{"formula": "RbGaPH", "sg": "P3m1", "case": "(11-20) surface, 7.9 Å film", "xc": "HSE06", "surface energy per unit area [J/m2]": 0.39}
{"formula": "InAl3P2As2 (11-20) surface", "sg": "R3m, #160", "case": "8.0 Å film", "xc": "HSE06", "surface energy per unit area [J/m2]": 0.77}